First-principles data

KAgTe2 in P4/nmm, temperature: 800 | PET-MAD | average coefficient of linear thermal expansion between 300 K and 800 K from MD simulations using a universal machine-learning potential: 47.7 ppm/K | α<sub>max</sub> − α<sub>min</sub> among the a, b and c axes (300 K to 800 K, uMLIP-MD): 10.0 ppm/K